{"formula": "CdAg2ZrS4", "sg": "#82", "xc": "r2SCAN meta-GGA", "remark": "without LO-TO splitting", "maximum zone-center phonon frequency (no LO-TO splitting) [cm-1]": 364}
{"formula": "Nb5Ag", "sg": "#65", "case": "uniaxial [100] strain of +3%", "xc": "MACE-MPA-0 (machine-learned potential)", "remark": "without LO-TO splitting", "maximum zone-center phonon frequency (no LO-TO splitting) [cm-1]": 189}
{"formula": "Ga2Al2P3As", "sg": "#156", "case": "in the Ga2Al2P3Sb lattice", "xc": "HSE06 hybrid DFT", "remark": "without LO-TO splitting", "maximum zone-center phonon frequency (no LO-TO splitting) [cm-1]": 425}
{"formula": "Mg2ScSn", "sg": "P4/mmm", "xc": "BEEF-vdW", "remark": "without LO-TO splitting", "maximum zone-center phonon frequency (no LO-TO splitting) [cm-1]": 264}
{"formula": "BaIr2B2", "sg": "#70", "xc": "DFT (PBEsol)", "remark": "without LO-TO splitting", "maximum zone-center phonon frequency (no LO-TO splitting) [cm-1]": 743}
{"formula": "Ba3Sr3Te2Se4", "sg": "#5", "xc": "r2SCAN meta-GGA", "remark": "without LO-TO splitting", "maximum zone-center phonon frequency (no LO-TO splitting) [cm-1]": 144}
{"formula": "NaIn2BiI6", "sg": "R3", "xc": "AM05", "remark": "without LO-TO splitting", "maximum zone-center phonon frequency (no LO-TO splitting) [cm-1]": 132}
{"formula": "In2ZrBr6", "sg": "#164", "xc": "vdW-DF3-opt2", "remark": "without LO-TO splitting", "maximum zone-center phonon frequency (no LO-TO splitting) [cm-1]": 221}